Computed values

With r2SCAN shifted to the HSE06 gap, we obtain for BeP in C2/m a long-wavelength refractive index of 3.03, an electronic contribution to the dielectric constant of 9.21, a real part of the complex refractive index at 589 nm of 3.46, a zero-frequency electronic birefringence Δn(0) of 0.605, a birefringence at 589 nm of 0.879 and a direct-transition absorption onset at α = 1 × 10⁴ cm⁻¹ of 2.28 eV.
Calculations on Bi2 Cs1 Pb2 Rb1 in Imm2 with r2SCAN+rVV10 yield a modulus of the rubidium nuclear quadrupole coupling e²Qq/h of 0.589 MHz, a highest nuclear quadrupole resonance frequency of rubidium of 0.300 MHz, a Pb-site V_zz of -43.3 ×10²¹ V/m², a quadrupole asymmetry parameter for lead of 0.38, a Bi-site V_zz of 59.5 ×10²¹ V/m² and a quadrupole asymmetry parameter for bismuth of 0.52.
Calculations on Al1 Hf1 V1 in Cmcm with DFT (r2SCAN) yield an average Hf Bader charge of 0.71 e, an average V Bader charge of 0.08 e and an average Al Bader charge of -0.80 e.
With DFT (r2SCAN), we obtain for Ge6 Mg4 Pt7 in Im-3m an unscreened Drude plasma frequency ħω_p of 2.97 eV, a ħω of the lowest plasmon of 18.38 eV, a solar absorptance of an opaque sample of 44 %, a luminous transmittance of a 10 nm thick film of 20 % and an interband ε_2 averaged over 800–2500 nm of 33.
With DFT (r2SCAN), we obtain for As2 La1 Pd1 Rh1 in P4/nmm a heat of formation of -1.08 eV per atom.
Calculations on Cr1 O6 Ta2 in C2/m with r2SCAN+U yield an energy above the hull (EAH) of 72 meV/atom, a D_calc of 7.55 g/cc and a DFT+SOC formation energy of -2.859 eV per atom.
Calculations on In2 Mg1 Pd9 in P4/mmm with DFT (r2SCAN) yield a volume-normalized absorption cross section of a small nanosphere in water (400–700 nm) of 17 μm²/μm³ and a volume-normalized absorption cross section of a small nanosphere in water (700–1350 nm) of 5.3 μm²/μm³.
With DFT (r2SCAN), we obtain for Ba2 La2 Mg1 O12 Ti3 in P-3 a calculated E_g (direct) of 2.43 eV.
Calculations on Fe1 Ge2 Mg1 in Cmcm with DFT (r2SCAN) yield a volume per atom of 15.6 Å³ per atom.
With DFT (r2SCAN), we obtain for Fe2 Ga1 Rh4 Zn1 in P4/mmm a C11 of 372 GPa, a C12 of 120 GPa, a C13 of 161 GPa, a C33 of 328 GPa, a C44 of 126 GPa and a C66 of 83.4 GPa.
With DFT (r2SCAN), we obtain for Cr1 Nb2 W1 in P4/mmm a volume-normalized absorption cross section of a small nanosphere in water (400–700 nm) of 10 μm²/μm³ and a volume-normalized absorption cross section of a small nanosphere in water (700–1350 nm) of 4.5 μm²/μm³.
With DFT (r2SCAN), we obtain for Au1 Co3 La3 in P21/m a volume per atom of 24.0 Å³ per atom.
With DFT (r2SCAN), we obtain for Au6 Hf2 Zn1 in C2/m a ρλ product along the least favorable axis of 27.0 ×10⁻¹⁶ Ω m².
With DFT (r2SCAN), we obtain for Y3Mg3RhZn2 in P-62m a real permittivity ε′ at 633 nm of -8.5 and an ε_2 at 633 nm of 15.
With r2SCAN+rVV10, we obtain for C15H10ClNO4S in P-1 a ΔE(VB1–VB2) of 0.04 eV.
With r2SCAN+U, we obtain for F1 O3 V2 in Imma a VB effective density of states at room temperature of 1.1e+20 cm^-3, a splitting between the top valence band and the next same-spin band of 0.23 eV and an absolute VBM↑–VBM↓ separation of 1.92 eV.
With r2SCAN+U, we obtain for Co1 F6 Sn1 in R-3 a 3d orbital population per Co atom (occupied states) of 7.1, an occupied Co 3d band centre relative to the VBM of -2.00 eV, a 5s orbital population per Sn atom (occupied states) of 0.5, an occupied Sn 5s band centre relative to the VBM of -7.91 eV, a 5p orbital population per Sn atom (occupied states) of 0.6 and an occupied Sn 5p band centre relative to the VBM of -5.39 eV.
Calculations on La2ScIr3Ge4 in P-4m2 with DFT (r2SCAN) yield a B_0 of 132 GPa.
With DFT (r2SCAN), we obtain for YHfPt in Pnma a heat of formation of -0.97 eV per atom.
Calculations on Hf6 Pd1 Sb2 in P-62m with DFT (r2SCAN) yield an ω_p of 3.41 eV, an RMS Fermi velocity of 4.26 ×10⁵ m/s, a resistivity–mean free path product (ρλ) of 18.5 ×10⁻¹⁶ Ω m², a smallest intraband plasma frequency of 1.48 eV, a largest principal value of ω_p of 5.51 eV and a ρλ product along the best axis of 7.15 ×10⁻¹⁶ Ω m².
Calculations on Pd4In3Ga in P4/mmm with DFT (r2SCAN) yield a Ga-site V_zz of 0.79 ×10²¹ V/m², a quadrupole asymmetry parameter for gallium of 0.00, a modulus of the gallium nuclear quadrupole coupling e²Qq/h of 3.25 MHz and a highest nuclear quadrupole resonance frequency of gallium of 1.63 MHz.
With DFT (r2SCAN), we obtain for Mn6 Sn6 Tb1 in P6/mmm an ω_p of 3.70 eV, an RMS Fermi velocity of 4.11 ×10⁵ m/s, a resistivity–mean free path product (ρλ) of 17.6 ×10⁻¹⁶ Ω m², a smallest intraband plasma frequency of 3.24 eV, a largest principal value of ω_p of 3.91 eV and a ρλ product along the best axis of 15.1 ×10⁻¹⁶ Ω m².
Calculations on La1 Pd12 Y3 in P4/mmm with DFT (r2SCAN) yield an imaginary part of the interband dielectric function at 0.5 eV of 6.2, an imaginary part of the interband dielectric function at 0.75 eV of 1.9, an imaginary part of the interband dielectric function at 1 eV of 1.2, an imaginary part of the interband dielectric function at 1.25 eV of 3.1, an imaginary part of the interband dielectric function at 1.5 eV of 11 and an imaginary part of the interband dielectric function at 2 eV of 13.
Calculations on C8H10Br2CdN6O2 in P-1 with r2SCAN+rVV10 yield a Cd-site V_zz of 3.71 ×10²¹ V/m² and a quadrupole asymmetry parameter for cadmium of 0.53.
Calculations on Cl6 Hg1 Mn1 Tl2 in C2/m with r2SCAN+U+rVV10 yield an energy above the hull (EAH) of 31 meV/atom, a D_calc of 5.57 g/cc and a DFT+SOC formation energy of -1.144 eV per atom.
With DFT (r2SCAN), we obtain for CsKAuSb in P21/m a r2SCAN gap without SOC of 0.95 eV.
With DFT (r2SCAN), we obtain for Ba2 N2 Np1 O2 in I4/mmm an effective mass of holes in the a–b plane of 0.31 m_e.
Calculations on Au3 In1 Sn3 in R-3 with DFT (r2SCAN) yield a 5s orbital population per Sn atom (occupied states) of 1.7, a barycentre of the filled part of the Sn 5s band referenced to the Fermi energy of -6.95 eV, a 5p orbital population per Sn atom (occupied states) of 2.5 and a barycentre of the filled part of the Sn 5p band referenced to the Fermi energy of -3.40 eV.
With DFT (r2SCAN), we obtain for NiGe in P4/nmm a ρλ product along the least favorable axis of 14.5 ×10⁻¹⁶ Ω m².
Calculations on Au2 Li1 Mg4 Pd1 in R-3m with DFT (r2SCAN) yield a 4d orbital population per Pd atom (occupied states) of 9.7, a barycentre of the filled part of the Pd 4d band referenced to the Fermi energy of -3.08 eV, a 5d orbital population per Au atom (occupied states) of 9.8 and a barycentre of the filled part of the Au 5d band referenced to the Fermi energy of -5.20 eV.
Calculations on Ca1 Ga2 Sr2 in R-3m with DFT (r2SCAN) yield a ρλ product along the least favorable axis of 49.2 ×10⁻¹⁶ Ω m².
With DFT (r2SCAN), we obtain for Bi2 Fe1 Hf2 Pd1 in I-42d a volume per atom of 20.9 Å³ per atom.